DFT results

r²SCAN predicts that LaPd₆Ge₄ (No. 187) has an E_form of -0.68 eV atom⁻¹.